First-principles data

zinc selenate (ZnSeO4) (I41/a, #88) by optB86b-vdW (remark: doubtful: it includes the strain energy of another functional's geometry) => ΔHf -0.95 eV per atom [experiment: ZnSeO4 (phase not stated): formation enthalpy = -664.73 kJ/mol (298.15 K, solution calorimetry)]
CdHg2MgSe4 (Pm, #6) by PBEsol => ΔHf -0.54 eV per atom
PdRh2Ti (P4/mmm, #123) by r²SCAN => ΔHf -0.63 eV per atom
half-Heusler BiErPt by SOGGA11 => ΔHf -1.10 eV per atom
iron monosilicide (FeSi) (P6/mmm, #191) by TM => ΔHf -0.36 eV per atom [experiment: FeSi (P213): formation enthalpy = -0.417 eV/atom (298 K)]
Pt6AuBi (Fm-3m) by SCAN => ΔHf 0.08 eV per atom
HfIn4Sc3 (I4/mmm, #139) by HSE06 => ΔHf -0.42 eV per atom
RuTa2 (P-3m1, #164) by HSE06 (remark: doubtful: it includes the strain energy of another functional's geometry) => ΔHf -0.44 eV per atom
Be2Mg2STe3 (Pmm2, #25) by HSE06 => ΔHf -0.81 eV per atom
Cd3HgSTe3 (R3m, #160) by AM05 (remark: doubtful: it includes the strain energy of another functional's geometry) => ΔHf -0.35 eV per atom
Al3As2In3Sb4 (P3m1, #156) by optB86b-vdW => ΔHf -0.14 eV per atom
AuTa2Zn (P4/mmm, #123) by PET-OMat-S (machine-learned potential) => ΔHf -0.02 eV per atom
AsGeK (R3m, #160) by RPA@r2SCAN => ΔHf -0.37 eV per atom
Pt3Ta5 (Cmmm, #65) by PBEsol => ΔHf -0.47 eV per atom
Pd2Se2IBr3 (Pm) by LDA+SOC (remark: doubtful: it includes the strain energy of another functional's geometry) => ΔHf -0.49 eV per atom
phosphorus pentaselenide (P2Se5) (Fdd2, #43) by PBEsol => ΔHf 0.04 eV per atom
S3SbSc3 (Cm, #8) by r2SCAN+SOC (remark: doubtful: it includes the strain energy of another functional's geometry) => ΔHf -1.51 eV per atom
Cs4Na4PoTe3 (I4mm, #107) by SCAN+rVV10 (remark: doubtful: it includes the strain energy of another functional's geometry) => ΔHf -1.14 eV per atom
O4SbTa (Pnc2, #30) by r2SCAN+D3(BJ)-ATM (remark: doubtful: it includes the strain energy of another functional's geometry) => ΔHf -2.32 eV per atom
Hf2S2SeTe (P3m1) by rev-vdW-DF2 => ΔHf -1.45 eV per atom
Hf3Ru2Cu (P4/mmm) by HSE06 => ΔHf -0.68 eV per atom
IrPTe (Pmn21, #31) by r2SCAN-L => ΔHf -0.48 eV per atom
I2K (C2/m, #12) by PBEsol => ΔHf -1.16 eV per atom
In3N7Sc4 (R-3m, #166) by r²SCAN => ΔHf -1.21 eV per atom
Ga3Ge2Mg3Pt (P-62m, #189) by optB88-vdW => ΔHf -0.36 eV per atom
Ca2AuPd (P4/mmm) by HSE06 => ΔHf -0.75 eV per atom
MgPdZnZr (F-43m, #216) by r²SCAN => ΔHf -0.51 eV per atom
Cd2Sc (P6/mmm, #191) by BEEF-vdW => ΔHf -0.20 eV per atom
Cr2Pt3 (I4/mmm, #139) by PBEsol => ΔHf -0.20 eV per atom
ordered Sr0.5Ca0.5O (P4/mmm, #123), superlattice with a 3 + 3 repeat by revTPSS => ΔHf -2.86 eV per atom
BiSiTe3 (R-3, #148) by PET-OMat-S+D3(BJ) (machine-learned potential) => ΔHf -0.15 eV per atom
BiNb4Rh4Sb3 (P-43m, #215) by PET-OMat-S (machine-learned potential) => ΔHf -0.25 eV per atom